Simulation summary

| Compound | Space group | System | Functional | Remark | Result |
|---|---|---|---|---|---|
| Co2MnPb | Fm-3m | +1.5% axial strain along [001] at fixed cross-section | LDA | - | density of states N(E) averaged over approximately EF ± 0.2 eV 0.386 states/eV per atom; average Fermi velocity 4.994 10⁵ m/s; spin polarization ratio near the Fermi energy 62.36 %; maximum spin magnetic moment on a single atom 3.082 μB |
| MoS6SnW | P3m1 | - | r²SCAN+rVV10 | - | density of states N(E) averaged over approximately EF ± 0.2 eV 0.263 states/eV per atom |
| L21 InNi2U | - | +3.6% (001) biaxial strain | HSE06 | doubtful: the cells may be in different spin or electronic states, so their differences needn't come from the stated change | density of states N(E) averaged over approximately EF ± 0.2 eV 0.860 states/eV per atom; average Fermi velocity 2.864 10⁵ m/s; E_strain -6.734 meV per atom; mean in-plane stress (negative in compression) 4.241 GPa |
| HfV2In | P4/mmm | - | PBEsol | not the ground state; doubtful | density of states N(E) averaged over approximately EF ± 0.2 eV 1.424 states/eV per atom; average Fermi velocity 2.031 10⁵ m/s; polycrystalline shear modulus in the Voigt-Reuss-Hill approximation 47.72 GPa; Young's modulus E in the Hill approximation 128.7 GPa; elastic stiffness c11 175.1 GPa; elastic stiffness c12 139.0 GPa |